Relaxed structures from a DFT study of a Ga vacancy near the interface of Al2O3 on As-terminated In0.5Ga0.5As(001)

They can include metastable forms and reference structures, such as a clean host or a free molecule. Learned potentials proposed many of the starting structures, and made any amorphous part.

A periodic cell (Al58As56Ga23H4In24O81, net moment 1 μB), relaxed in r2SCAN:
246
Lattice="11.849 0 0 0 11.7451 0 -0.5169 -0.4714 31.2563" pbc="T T T"
As 4.076 4.856 0.198
As 0.973 0.774 0.28
As 8.16 7.719 0.303
As 8.398 1.892 0.389
As 10.661 4.819 0.44
H 5.267 5.777 0.4
As 0.657 6.509 0.51
As 3.54 9.398 0.642
As 9.683 9.646 0.669
In 5.931 2.844 1.307
In -0.009 2.783 1.642
In 5.864 8.765 1.581
Ga 2.733 11.519 1.618
Ga 8.733 11.686 1.819
Ga 2.64 5.822 1.919
Ga 9.037 5.911 1.91
In 11.76 8.61 1.909
As 4.246 1.409 2.893
As 7.393 4.344 3.025
As 10.231 1.364 3.25
As 4.216 7.273 3.242
As 1.466 10.153 3.317
As 7.356 10.177 3.267
As 1.449 4.231 3.365
As 10.184 7.292 3.54
In 5.744 0.031 4.549
Ga 8.764 2.865 4.547
Ga 3.004 2.817 4.564
In 5.792 5.718 4.612
Ga 2.823 8.689 4.753
Ga 8.736 8.748 4.827
In 11.695 11.577 4.772
In -0.057 5.784 4.914
As 1.598 1.358 6.078
As 7.399 1.395 6.053
As 4.221 4.277 6.146
As 4.212 10.282 6.133
As 10.081 4.253 6.165
As 7.314 7.218 6.162
As 10.141 10.145 6.3
As 1.452 7.392 6.392
Ga 8.728 -0.07 7.558
In 11.708 2.738 7.57
In 5.837 2.82 7.564
Ga 2.788 5.712 7.596
Ga 8.725 5.764 7.604
In 5.77 8.741 7.637
As 2.724 11.576 7.666
In -0.04 8.988 8.066
As 4.232 1.311 9.017
As 1.444 4.22 9.047
As 4.187 7.152 9.048
As 10.153 1.243 9.062
As 7.401 4.249 9.089
As 10.092 7.202 9.09
As 7.425 10.148 9.072
In -0.09 11.139 10.158
Ga 2.751 2.69 10.495
Ga 8.776 2.728 10.5
In 11.608 5.614 10.493
In 5.792 11.53 10.534
In 5.733 5.635 10.575
Ga 8.713 8.618 10.582
Ga 3.012 8.232 10.849
As 1.326 1.111 11.762
As 7.372 1.337 11.982
As 4.116 4.13 12.017
As 10.092 4.122 12.032
As 7.302 7.143 12.01
As 4.201 10.006 11.978
As 10.113 10.114 11.986
As 1.32 7.01 12.067
Ga 2.751 11.523 13.26
Ga 8.78 -0.089 13.433
Ga 8.663 5.621 13.391
In -0.157 2.585 13.47
In 5.802 2.763 13.535
Ga 2.678 5.509 13.512
In -0.219 8.608 13.501
In 5.77 8.552 13.613
As 4.12 1.174 14.742
As 9.958 7.067 14.847
As 1.42 10.18 14.788
As 3.995 7.027 14.904
As 7.427 10.218 14.861
As 7.315 4.347 15.037
As 10.12 1.26 15.12
As 1.343 4.075 15.081
Ga 2.842 8.786 16.232
Ga 8.77 8.706 16.295
In 5.616 11.482 16.334
Ga 2.774 2.427 16.397
In 11.512 5.684 16.433
Ga 8.694 2.867 16.458
In 5.521 5.666 16.562
In -0.101 11.434 16.599
As 0.746 7.882 17.449
As 6.572 7.929 17.494
As 4.524 3.488 17.725
H 8.389 0.274 17.751
As 2.101 0.496 17.776
As 7.29 1.321 17.762
As 4.636 9.545 17.814
As 10.635 9.379 17.898
As 9.955 4.494 18.24
H 1.078 7.589 18.899
Al 2.987 3.967 19.417
O 9.619 -0.237 19.728
O 1.385 4.684 19.737
O 6.859 5.915 19.822
O -0.023 1.98 19.936
Al -0.184 3.765 19.857
Al 6.9 7.867 19.9
Al 8.613 5.729 19.978
Al 1.549 1.066 20.052
Al 7.437 1.76 20.197
O 6.927 9.647 20.161
O 4.542 0.366 20.309
O 8.752 7.509 20.398
Al 10.387 1.073 20.493
O 9.104 2.35 20.519
O 2.732 2.488 20.542
O 3.8 5.189 20.527
Al 8.337 10.687 20.501
O 6.068 2.805 20.707
Al 5.648 10.856 20.673
Al 4.462 1.978 20.759
Al 5.45 5.776 20.868
O 7.145 0.184 20.976
Al 2.111 5.87 21.019
O 5.434 7.547 21.074
O 1.114 -0.085 21.28
O 2.62 7.548 21.396
O 11.128 3.882 21.584
O 8.72 4.985 21.612
O 0.366 6.421 21.575
Al 9.827 8.27 21.662
O -0.325 8.922 21.833
O 9.109 9.898 21.882
Al 9.304 3.342 22.018
Al 4.126 8.347 22.012
O 4.731 10.064 22.032
O 10.479 0.78 22.275
O 6.207 5.157 22.395
Al 1.065 7.885 22.371
Al 0.622 10.435 22.369
O 4.362 2.703 22.479
Al 6.142 3.356 22.459
O 1.969 4.809 22.491
Al 0.158 5.026 22.614
O 7.764 2.585 22.658
Al 2.706 3.276 22.836
Al 7.89 5.928 22.931
O 9.268 7.192 22.99
O 1.914 9.432 23.022
Al 9.694 10.886 23.231
Al 11.391 1.886 23.331
O 1.221 2.481 23.324
Al 4.766 11.014 23.597
O 10.073 3.035 23.675
O 4.083 7.745 23.716
O 5.859 0.787 23.751
O 11.377 10.756 23.818
O 8.452 0.086 24.04
O 3.51 0.559 24.134
Al 7.43 1.535 24.052
O 1.213 7.327 24.068
O 7.063 7.118 24.194
O 6.08 3.178 24.308
O 11.409 5.21 24.298
O 8.272 4.887 24.402
O 6.113 10.063 24.388
Al 4.62 1.971 24.481
O 9.02 9.491 24.523
O 3.217 3.348 24.642
Al 8.772 7.767 24.615
Al 2.556 8.598 24.559
Al 5.379 7.212 24.782
Al 9.93 4.327 24.899
O 3.736 10.002 24.851
O -0.061 1.423 25.004
Al 7.69 10.505 24.99
Al 1.473 2.422 25.228
Al 6.658 4.614 25.151
O 5.115 5.508 25.293
Al 0.791 6.114 25.302
Al -0.171 -0.26 25.401
Al 2.988 -0.262 25.681
Al 3.585 4.667 25.837
O 7.822 1.675 25.874
O 2.451 5.945 25.92
O 1.322 10.786 25.947
O 9.516 7.022 25.964
Al 5.294 9.883 26.004
O 0.927 3.735 26.228
O 2.427 1.347 26.283
O 4.919 2.027 26.303
O 5.311 8.123 26.305
O 2.197 8.481 26.315
O 9.82 3.482 26.443
O 10.283 0.072 26.484
Al 9.477 1.691 26.617
O 7.078 10.291 26.619
O 6.803 4.091 26.798
Al 6.519 2.331 26.906
O 0.261 6.754 26.867
O 4.389 11.157 26.874
Al 10.562 7.582 27.232
O 11.115 9.285 27.26
Al 1.107 9.597 27.352
O 3.427 3.907 27.469
Al 2.103 7.024 27.467
Al 3.437 2.09 27.55
Al 1.071 3.717 27.971
Al 5.187 7.657 28.041
Al 10.587 10.852 27.997
O 3.797 6.586 28.215
Al 9.656 3.744 28.305
Al 7.648 10.069 28.292
O 9.326 1.975 28.372
Al 6.722 4.886 28.376
O 6.566 6.622 28.431
O 8.355 8.513 28.419
O 0.424 11.165 28.394
O 6.845 2.105 28.609
O 1.791 2.173 28.614
Al 4.715 11.273 28.646
O 11.316 4.148 28.681
O 1.626 5.373 28.677
O 1.744 8.486 28.664
O 9.018 11.15 28.723
O 8.436 4.951 28.782
O 10.317 6.799 28.829
O 4.685 9.202 28.762
O 4.394 1.384 28.888
Al 3.564 4.983 28.997
O 6.505 11.236 29.032
Al 8.414 6.899 29.112
O 5.336 4.19 29.192
O 2.94 11.069 29.173
Al 7.995 0.843 29.292
Al 1.518 0.496 29.363
Al -0.124 5.771 29.367
Al 3.045 9.308 29.578
Al 5.499 2.466 29.78
H 9.54 9.439 30.493

A periodic cell (Al58As56Ga23H4In24O81, net moment 1 μB), relaxed in r2SCAN:
246
Lattice="11.849 0 0 0 11.7451 0 -0.5169 -0.4714 31.2563" pbc="T T T"
As 4.144 4.503 0.201
As 1 0.688 0.277
As 7.983 2.021 0.265
As 8.181 7.715 0.267
As 10.685 4.77 0.416
H 5.263 5.502 0.451
As 0.714 6.433 0.525
As 3.508 9.328 0.657
As 9.685 9.66 0.688
In 5.842 8.662 1.545
In 11.817 2.69 1.595
Ga 2.704 11.425 1.684
In 5.761 2.74 1.79
Ga 8.565 11.702 1.784
Ga 2.654 5.568 1.894
Ga 9.047 5.89 1.858
In 11.8 8.561 1.95
As 7.436 4.33 3.095
As 4.246 7.056 3.105
As 4.173 1.097 3.229
As 10.136 1.32 3.166
As 7.263 10.133 3.218
As 1.446 4.012 3.347
As 1.534 10.064 3.418
As 10.181 7.233 3.516
Ga 8.698 2.768 4.6
Ga 2.924 2.668 4.739
In 5.783 5.646 4.658
Ga 3.024 8.509 4.728
Ga 8.671 8.704 4.726
In 11.651 11.533 4.716
In 11.745 5.588 4.788
In 5.608 11.276 4.952
As 7.28 1.307 6.061
As 1.461 7.181 6.146
As 7.223 7.277 6.119
As 1.425 1.299 6.233
As 4.17 4.237 6.183
As 9.986 4.238 6.156
As 9.998 10.179 6.202
In 5.398 9.054 6.99
Ga 8.609 -0.08 7.615
In 5.764 2.771 7.61
Ga 2.791 5.765 7.618
Ga 8.62 5.815 7.571
In 11.672 8.688 7.559
In 11.618 2.831 7.655
As 2.874 11.576 7.655
As 4.161 7.418 8.851
As 7.148 10.137 8.892
As 10.011 7.268 9.048
As 9.982 1.376 9.069
As 1.371 4.346 9.068
As 7.277 4.347 9.07
As 1.336 10.249 9.115
As 4.07 1.406 9.164
In 5.651 5.91 10.437
Ga 8.574 8.769 10.445
In 5.748 -0.143 10.54
Ga 8.664 2.887 10.509
In 11.57 5.777 10.533
Ga 2.781 8.691 10.466
In 11.565 -0.025 10.586
Ga 2.691 2.921 10.574
As 1.34 7.26 11.939
As 1.343 1.447 12.008
As 7.304 1.452 11.974
As 10.035 4.261 12.03
As 4.108 4.381 11.985
As 7.265 7.286 11.964
As 4.144 10.109 11.966
As 9.981 10.199 11.984
Ga 2.763 -0.104 13.291
Ga 8.704 0.03 13.444
Ga 2.636 5.76 13.441
Ga 8.615 5.766 13.373
In 5.745 2.925 13.495
In 11.608 8.718 13.454
In -0.215 2.857 13.607
In 5.716 8.694 13.566
As 4.11 1.317 14.755
As 9.937 7.19 14.839
As 1.383 10.3 14.785
As 3.972 7.177 14.909
As 7.373 10.323 14.867
As 7.283 4.468 15.026
As 10.078 1.383 15.118
As 1.363 4.321 15.11
In 5.591 -0.142 16.349
Ga 8.749 8.829 16.286
Ga 2.816 8.916 16.252
Ga 2.758 2.587 16.384
Ga 8.66 2.971 16.447
In 5.484 5.774 16.548
In 11.49 5.836 16.465
In -0.126 -0.184 16.59
As 0.721 8.026 17.478
As 6.56 8.013 17.501
H 8.4 0.364 17.713
As 2.092 0.635 17.75
As 4.546 3.568 17.721
As 7.295 1.404 17.761
As 4.645 9.649 17.844
As 10.605 9.512 17.9
As 9.984 4.533 18.237
H 1.043 7.734 18.931
Al 3.012 3.97 19.433
O 9.601 -0.212 19.738
O 1.41 4.685 19.755
O 6.88 5.915 19.816
Al -0.166 3.772 19.86
Al 6.918 7.861 19.899
O -0.003 1.985 19.965
Al 8.635 5.726 19.974
Al 1.575 1.08 20.065
Al 7.464 1.764 20.193
O 6.942 9.634 20.183
O 4.52 0.364 20.319
O 8.776 7.503 20.398
Al 10.404 1.075 20.5
O 9.133 2.357 20.523
Al 8.337 10.686 20.513
O 2.756 2.508 20.616
O 3.827 5.175 20.561
Al 5.633 10.84 20.631
O 6.09 2.807 20.714
Al 4.492 1.972 20.782
Al 5.48 5.761 20.874
O 7.131 0.185 20.951
Al 2.137 5.854 21.045
O 5.458 7.53 21.082
O 1.154 -0.103 21.268
O 2.642 7.532 21.411
O 11.147 3.889 21.59
O 8.74 4.974 21.605
O 0.394 6.405 21.606
Al 9.853 8.258 21.659
O -0.294 8.909 21.839
O 9.139 9.887 21.874
Al 9.341 3.341 22.022
Al 4.152 8.329 22.016
O 4.747 10.046 22.022
O 10.509 0.756 22.279
O 6.242 5.143 22.405
Al 1.09 7.869 22.393
Al 0.671 10.419 22.362
O 4.408 2.668 22.507
Al 6.181 3.342 22.467
O 1.994 4.78 22.51
Al 0.19 5.004 22.636
O 7.801 2.566 22.652
Al 2.723 3.226 22.79
Al 7.929 5.911 22.929
O 9.302 7.171 22.988
O 1.949 9.412 23.035
Al 9.751 10.865 23.214
Al 11.422 1.853 23.347
O 1.251 2.432 23.322
Al 4.809 10.981 23.588
O 5.902 0.753 23.744
O 10.113 3.013 23.681
O 4.117 7.718 23.72
O 11.427 10.74 23.813
O 8.488 0.032 24.016
Al 7.482 1.489 24.022
O 3.548 0.515 24.13
O 1.246 7.312 24.094
O 7.107 7.076 24.226
O 6.121 3.154 24.316
O -0.39 5.176 24.328
O 8.32 4.861 24.394
O 6.153 10.018 24.377
Al 4.651 1.938 24.451
O 9.08 9.445 24.526
O 3.238 3.298 24.635
Al 8.833 7.722 24.628
Al 2.597 8.572 24.569
Al 5.411 7.18 24.786
Al 9.97 4.303 24.915
O 3.786 9.965 24.855
O -0.023 1.391 25.022
Al 7.738 10.45 24.966
Al 6.695 4.612 25.129
Al 1.533 2.377 25.231
O 5.136 5.476 25.281
Al 0.831 6.096 25.326
Al -0.118 -0.3 25.404
Al 3.038 -0.307 25.683
O 7.905 1.655 25.823
Al 3.621 4.61 25.829
O 2.489 5.889 25.945
O 1.371 10.727 25.942
O 9.599 6.961 25.959
Al 5.343 9.839 25.998
O 2.475 1.29 26.297
O 4.962 1.957 26.274
O 0.991 3.665 26.261
O 5.346 8.08 26.321
O 2.262 8.425 26.332
O 10.333 0.021 26.49
O 9.871 3.446 26.456
Al 9.542 1.653 26.608
O 7.139 10.234 26.602
Al 6.572 2.308 26.803
O 6.836 4.073 26.773
O 0.317 6.703 26.914
O 4.436 11.098 26.888
Al 10.602 7.538 27.262
O 11.172 9.235 27.274
Al 1.163 9.539 27.356
O 3.531 3.836 27.464
Al 2.165 6.963 27.49
Al 3.519 2.015 27.555
Al 1.123 3.634 27.996
Al 10.649 10.807 28.002
Al 5.226 7.598 28.055
Al 9.713 3.686 28.316
O 3.858 6.498 28.26
Al 7.726 9.988 28.264
O 9.394 1.911 28.377
Al 6.782 4.836 28.366
O 6.618 6.573 28.435
O 8.463 8.437 28.361
O 0.488 11.115 28.393
O 6.913 2.006 28.47
O 1.872 2.107 28.637
O -0.476 4.079 28.698
O 1.705 5.273 28.714
O 1.797 8.425 28.675
O 9.075 11.09 28.735
Al 4.775 11.193 28.656
O 8.491 4.897 28.773
O 4.724 9.136 28.791
O 4.478 1.314 28.912
O 10.379 6.733 28.854
Al 3.643 4.86 28.995
O 6.572 11.14 29.014
Al 8.478 6.84 29.113
Al 8.013 0.773 29.229
O 5.449 4.09 29.232
O 2.999 11.013 29.195
Al 1.58 0.434 29.375
Al -0.058 5.702 29.374
Al 3.082 9.253 29.604
Al 5.67 2.343 29.746
H 9.587 9.418 30.515

A periodic cell (Al58As56Ga23H4In24O81, charge -1), relaxed in r2SCAN:
246
Lattice="11.849 0 0 0 11.7451 0 -0.5169 -0.4714 31.2563" pbc="T T T"
As 7.968 2.114 0.216
As 0.941 0.808 0.254
As 4.141 4.79 0.259
As 8.143 7.828 0.267
H 5.247 5.827 0.393
As 10.85 5.031 0.479
As 9.677 9.764 0.64
As 0.845 6.73 0.656
As 3.438 9.427 0.69
In 0.053 2.857 1.629
In 5.787 8.81 1.599
Ga 8.612 0.083 1.734
In 5.769 3.039 1.659
Ga 2.67 11.565 1.653
Ga 9.066 6.07 1.852
Ga 2.682 5.735 2.076
In 11.733 8.818 2.091
As 4.224 1.356 2.969
As 10.141 1.477 3.114
As 7.434 4.533 3.059
As 7.381 10.202 3.18
As 4.2 7.324 3.265
As 1.573 4.011 3.474
As 1.393 10.456 3.506
As 10.201 7.32 3.574
Ga 8.727 2.942 4.52
In 5.813 -0.01 4.556
In 5.801 5.84 4.679
Ga 2.79 8.817 4.73
In -0.033 5.642 4.798
Ga 8.742 8.82 4.819
Ga 3.092 2.498 4.925
In 11.686 0.362 5.035
As 7.406 1.436 6.053
As 4.295 4.297 6.139
As 10.032 4.289 6.139
As 4.181 10.385 6.107
As 1.488 7.261 6.176
As 7.296 7.354 6.192
As 10.142 10.268 6.198
As 2.767 0.547 6.945
In 11.641 2.441 7.199
Ga 2.815 5.694 7.549
Ga 8.704 -0.083 7.589
In 5.882 2.879 7.62
Ga 8.703 5.824 7.59
In -0.095 8.768 7.682
In 5.641 8.771 7.696
As 1.342 4.085 8.783
As 4.186 1.34 8.915
As 10.11 1.309 9.044
As 1.606 10.201 9.032
As 7.412 4.343 9.109
As 4.093 7.163 9.073
As 10.097 7.236 9.05
As 7.362 10.174 9.068
Ga 2.734 2.771 10.367
In 11.639 5.572 10.378
Ga 8.762 2.792 10.484
In 5.701 5.731 10.547
Ga 2.655 8.585 10.52
Ga 8.715 8.683 10.537
In -0.129 11.506 10.454
In 5.701 11.555 10.516
As 1.387 1.358 11.911
As 7.332 1.375 11.934
As 1.328 7.036 11.942
As 4.143 10.012 11.947
As 4.091 4.185 11.955
As 10.095 4.184 12.009
As 7.305 7.214 11.984
As 10.088 10.153 12.004
Ga 2.783 -0.167 13.248
Ga 8.734 -0.048 13.414
Ga 2.656 5.596 13.433
Ga 8.659 5.684 13.359
In -0.201 8.582 13.429
In -0.15 2.752 13.546
In 5.765 2.805 13.479
In 5.738 8.636 13.551
As 1.413 10.201 14.744
As 4.125 1.221 14.761
As 9.959 7.103 14.845
As 3.996 7.073 14.87
As 7.409 10.248 14.858
As 7.297 4.382 14.998
As 10.111 1.312 15.086
As 1.383 4.196 15.126
Ga 2.84 8.823 16.21
In 5.614 -0.236 16.332
Ga 8.774 8.748 16.279
Ga 2.773 2.481 16.398
Ga 8.675 2.891 16.412
In 5.506 5.695 16.529
In 11.516 5.748 16.454
In -0.104 11.466 16.548
As 0.745 7.946 17.462
As 6.571 7.946 17.491
H 8.409 0.304 17.73
As 7.301 1.341 17.747
As 4.539 3.501 17.748
As 2.088 0.543 17.766
As 4.644 9.569 17.825
As 10.631 9.434 17.891
As 9.961 4.499 18.234
H 1.079 7.66 18.914
Al 2.985 3.951 19.427
O 9.599 -0.253 19.745
O 1.384 4.666 19.749
O 6.859 5.893 19.824
Al -0.193 3.751 19.851
Al 6.897 7.84 19.892
O -0.026 1.962 19.96
Al 8.617 5.705 19.967
Al 1.548 1.05 20.06
Al 7.442 1.74 20.175
O 6.921 9.614 20.179
O 4.51 0.352 20.319
O 8.754 7.481 20.404
Al 10.384 1.049 20.499
O 9.108 2.327 20.525
Al 8.32 10.662 20.51
O 2.721 2.489 20.622
O 3.8 5.163 20.553
Al 5.618 10.825 20.633
O 6.08 2.789 20.712
Al 4.472 1.969 20.753
Al 5.454 5.747 20.871
O 7.12 0.165 20.951
Al 2.11 5.842 21.035
O 5.435 7.515 21.084
O 1.121 -0.116 21.279
O 2.619 7.519 21.412
O 11.123 3.87 21.582
O 8.718 4.96 21.604
O 0.367 6.396 21.597
Al 9.827 8.238 21.665
O -0.324 8.895 21.849
O 9.107 9.864 21.882
Al 9.314 3.324 22.014
Al 4.13 8.316 22.017
O 4.724 10.035 22.023
O 10.48 0.739 22.282
O 6.216 5.131 22.403
Al 1.067 7.857 22.389
Al 0.637 10.407 22.371
O 4.382 2.661 22.494
Al 6.155 3.328 22.464
O 1.963 4.763 22.496
Al 0.162 4.992 22.622
O 7.776 2.557 22.657
Al 2.69 3.206 22.768
Al 7.9 5.9 22.922
O 9.269 7.159 22.998
O 1.919 9.402 23.037
Al 9.718 10.844 23.22
Al 11.391 1.841 23.344
O 1.218 2.418 23.321
Al 4.775 10.976 23.588
O 5.868 0.749 23.742
O 10.085 3.005 23.672
O 4.089 7.718 23.724
O 11.394 10.729 23.822
O 8.452 0.012 24.014
Al 7.454 1.471 24.013
O 3.515 0.512 24.127
O 1.223 7.298 24.086
O 7.072 7.059 24.239
O 6.083 3.157 24.314
O 11.426 5.173 24.311
Al 4.613 1.942 24.443
O 8.29 4.854 24.385
O 6.117 10.01 24.382
O 9.043 9.426 24.535
O 3.199 3.301 24.626
Al 8.8 7.702 24.644
Al 2.563 8.566 24.575
Al 5.375 7.182 24.8
Al 9.939 4.3 24.897
O 3.749 9.965 24.858
O -0.066 1.395 25.027
Al 7.704 10.435 24.973
Al 6.659 4.624 25.118
Al 1.495 2.386 25.231
O 5.095 5.478 25.28
Al 0.801 6.086 25.319
Al -0.154 -0.298 25.408
Al 3.003 -0.302 25.685
O 7.872 1.659 25.801
Al 3.582 4.613 25.828
O 1.335 10.733 25.945
O 2.452 5.892 25.95
O 9.557 6.946 25.983
Al 5.304 9.841 26.004
O 2.437 1.297 26.292
O 4.915 1.971 26.265
O 0.944 3.678 26.257
O 5.304 8.083 26.334
O 2.217 8.43 26.335
O 9.831 3.446 26.435
O 10.286 0.01 26.48
Al 9.507 1.647 26.588
O 7.097 10.236 26.607
Al 6.532 2.322 26.767
O 6.805 4.088 26.766
O 0.281 6.709 26.888
O 4.401 11.104 26.888
Al 10.579 7.512 27.286
O 11.127 9.225 27.288
Al 1.119 9.546 27.359
O 3.488 3.854 27.466
Al 2.091 6.967 27.505
Al 3.469 2.036 27.556
Al 1.055 3.661 28.001
Al 10.6 10.8 28
Al 5.163 7.603 28.073
Al 9.653 3.691 28.276
O 3.788 6.513 28.266
Al 7.676 9.992 28.276
O 9.35 1.915 28.352
O 6.871 1.993 28.422
Al 6.726 4.84 28.37
O 8.409 8.44 28.366
O 0.435 11.127 28.385
O 6.557 6.576 28.455
O 1.827 2.13 28.621
O 11.301 4.062 28.708
O 1.747 8.444 28.68
O 9.026 11.098 28.727
Al 4.725 11.206 28.659
O 8.437 4.888 28.79
O 1.631 5.258 28.762
O 4.663 9.142 28.809
O 4.431 1.328 28.912
O 10.336 6.722 28.887
Al 3.559 4.884 29.009
O 6.521 11.143 29.022
Al 8.432 6.853 29.136
Al 7.98 0.791 29.211
O 5.394 4.079 29.224
O 2.943 11.034 29.178
Al 1.524 0.461 29.362
Al -0.199 5.629 29.569
Al 3.018 9.279 29.617
Al 5.657 2.343 29.709
H 9.688 9.416 30.49

A periodic cell (Al58As56Ga23H4In24O81, charge -1), relaxed in r2SCAN:
246
Lattice="11.849 0 0 0 11.7451 0 -0.5169 -0.4714 31.2563" pbc="T T T"
As 0.968 0.682 0.231
As 7.952 2.032 0.247
As 4.144 4.652 0.204
As 8.128 7.682 0.265
As 10.656 4.757 0.42
H 5.247 5.68 0.409
As 0.678 6.428 0.525
As 3.482 9.275 0.642
As 9.604 9.648 0.652
In -0.018 2.685 1.587
In 5.79 8.626 1.598
Ga 2.678 11.4 1.62
In 5.748 2.898 1.718
Ga 8.524 11.696 1.764
Ga 2.637 5.633 1.935
Ga 9.012 5.876 1.874
In 11.687 8.543 1.899
As 4.124 1.252 3.025
As 10.107 1.323 3.111
As 7.403 4.378 3.156
As 4.208 7.073 3.244
As 7.241 10.116 3.223
As 1.437 4.032 3.344
As 1.403 10.058 3.308
As 10.136 7.224 3.533
Ga 8.727 2.776 4.596
Ga 2.918 2.676 4.735
Ga 2.777 8.531 4.681
In 11.563 11.51 4.675
In 5.691 11.653 4.676
In 5.715 5.59 4.822
In 11.723 5.577 4.804
Ga 8.635 8.689 4.784
As 1.427 1.198 6.133
As 7.371 1.34 6.077
As 4.108 10.076 6.126
As 10.055 4.167 6.203
As 1.485 7.073 6.204
As 7.268 7.208 6.205
As 10.012 10.115 6.223
As 4.249 4.006 6.338
Ga 8.681 5.728 7.637
In 11.652 8.575 7.578
Ga 8.623 11.594 7.633
In -0.117 2.748 7.698
Ga 2.835 5.589 7.67
As 2.903 11.617 7.66
In 5.781 8.742 7.756
In 5.753 2.383 7.903
As 1.383 10.132 9.002
As 10.014 1.341 9.071
As 7.292 4.266 9.056
As 4.132 7.178 9.073
As 10.048 7.197 9.109
As 1.563 4.114 9.19
As 7.162 10.401 9.222
In 5.158 0.756 10.247
In 11.66 -0.068 10.526
Ga 8.687 2.878 10.539
In -0.152 5.673 10.528
Ga 2.819 8.705 10.523
Ga 8.619 8.808 10.501
In 5.715 5.732 10.579
Ga 3.044 2.585 10.729
As 4.227 10.325 11.754
As 7.249 1.454 11.925
As 10.068 4.271 12.042
As 1.362 7.255 11.961
As 7.293 7.29 11.974
As 10.065 10.21 12.001
As 1.324 1.417 12.055
As 4.122 4.343 12.151
Ga 2.768 -0.143 13.268
Ga 8.686 0.045 13.383
Ga 8.652 5.793 13.384
In 5.711 8.822 13.423
Ga 2.666 5.803 13.495
In -0.202 8.717 13.486
In -0.212 2.857 13.621
In 5.831 2.922 13.569
As 4.124 1.302 14.746
As 1.431 10.291 14.823
As 7.393 10.332 14.843
As 9.967 7.201 14.868
As 4.019 7.284 14.886
As 10.067 1.388 15.114
As 1.381 4.326 15.124
As 7.338 4.504 15.068
In 5.61 -0.139 16.325
Ga 2.847 8.935 16.311
Ga 8.772 8.853 16.284
Ga 2.792 2.594 16.371
Ga 8.692 2.986 16.456
In 5.506 5.829 16.511
In 11.523 5.843 16.481
In -0.109 -0.161 16.575
As 0.743 8.035 17.515
As 6.591 8.04 17.515
H 8.398 0.379 17.713
As 7.297 1.424 17.741
As 4.558 3.611 17.718
As 2.101 0.667 17.764
As 10.63 9.536 17.908
As 4.702 9.688 17.898
As 9.997 4.543 18.248
H 1.034 7.738 18.974
Al 3.009 3.977 19.423
O 9.583 -0.214 19.745
O 1.407 4.686 19.757
O 6.887 5.909 19.819
Al -0.169 3.773 19.859
Al 6.925 7.854 19.903
O -0.009 1.984 19.976
Al 8.644 5.722 19.971
Al 1.575 1.085 20.073
Al 7.455 1.765 20.16
O 6.943 9.615 20.211
O 4.475 0.375 20.337
O 8.78 7.497 20.403
Al 10.392 1.075 20.493
O 9.122 2.355 20.521
Al 8.313 10.69 20.518
O 3.823 5.174 20.568
Al 5.587 10.819 20.554
O 2.745 2.534 20.665
O 6.094 2.816 20.708
Al 4.495 1.986 20.775
O 7.092 0.187 20.906
Al 5.481 5.753 20.867
Al 2.133 5.855 21.042
O 5.456 7.518 21.08
O 1.148 -0.096 21.277
O 2.634 7.534 21.404
O 11.145 3.883 21.593
O 8.743 4.974 21.607
O 0.385 6.408 21.601
Al 9.847 8.265 21.655
O -0.301 8.914 21.837
O 9.132 9.894 21.876
Al 9.336 3.339 22.017
Al 4.15 8.325 22
O 4.731 10.042 21.995
O 10.499 0.757 22.275
O 6.244 5.143 22.406
Al 1.083 7.871 22.383
Al 0.663 10.421 22.36
O 4.419 2.671 22.509
Al 6.186 3.343 22.462
O 1.986 4.783 22.508
Al 0.184 5.007 22.629
O 7.801 2.567 22.654
Al 2.712 3.212 22.724
Al 7.93 5.915 22.921
O 9.298 7.177 22.988
O 1.938 9.413 23.031
Al 9.749 10.879 23.204
Al 11.418 1.858 23.333
O 1.247 2.43 23.301
Al 4.805 10.983 23.555
O 5.898 0.753 23.742
O 10.107 3.011 23.679
O 4.11 7.721 23.708
O 11.42 10.744 23.81
O 8.479 0.033 24.008
Al 7.477 1.49 24.017
O 3.541 0.517 24.107
O 1.24 7.312 24.084
O 7.101 7.075 24.223
O 6.122 3.156 24.314
O -0.4 5.18 24.32
Al 4.64 1.946 24.427
O 8.318 4.866 24.39
O 6.146 10.015 24.356
O 9.074 9.446 24.528
O 3.226 3.299 24.615
Al 8.825 7.725 24.625
Al 2.592 8.575 24.555
Al 5.402 7.184 24.773
O 3.781 9.97 24.837
Al 9.964 4.302 24.907
Al 7.728 10.449 24.95
O -0.024 1.401 25.009
Al 6.688 4.624 25.114
Al 1.537 2.389 25.204
O 5.126 5.48 25.266
Al 0.827 6.094 25.313
Al -0.119 -0.287 25.394
Al 3.032 -0.3 25.661
O 7.904 1.659 25.813
Al 3.61 4.611 25.806
O 2.484 5.894 25.932
O 1.367 10.73 25.925
O 9.585 6.965 25.96
Al 5.331 9.845 25.977
O 0.986 3.674 26.242
O 2.467 1.295 26.278
O 4.949 1.963 26.257
O 5.337 8.087 26.306
O 2.257 8.431 26.318
O 10.332 0.031 26.482
O 9.866 3.452 26.452
Al 9.537 1.659 26.6
O 7.125 10.24 26.587
Al 6.562 2.317 26.775
O 6.827 4.081 26.758
O 0.312 6.708 26.897
O 4.425 11.1 26.874
Al 10.6 7.537 27.253
O 11.163 9.237 27.27
Al 1.158 9.545 27.34
O 3.52 3.845 27.448
Al 3.511 2.023 27.535
Al 2.156 6.97 27.474
Al 1.116 3.642 27.978
Al 5.22 7.604 28.039
Al 10.645 10.813 27.991
O 3.848 6.51 28.242
Al 9.705 3.69 28.314
Al 7.711 9.997 28.251
O 9.389 1.915 28.371
O 6.907 2.008 28.439
Al 6.769 4.835 28.352
O 6.605 6.571 28.414
O 8.433 8.443 28.367
O 0.489 11.12 28.366
O 1.867 2.115 28.618
Al 4.765 11.198 28.641
O 11.367 4.082 28.689
O 1.693 5.282 28.7
O 1.79 8.432 28.659
O 9.065 11.096 28.718
O 8.478 4.898 28.763
O 10.367 6.735 28.845
O 4.72 9.14 28.779
O 4.467 1.32 28.895
Al 3.631 4.876 28.979
O 6.562 11.15 29.001
Al 8.459 6.841 29.107
Al 8.008 0.785 29.213
O 5.434 4.086 29.215
O 2.997 11.013 29.195
Al 1.576 0.439 29.357
Al -0.07 5.703 29.375
Al 3.08 9.248 29.596
Al 5.672 2.341 29.718
H 9.517 9.393 30.482
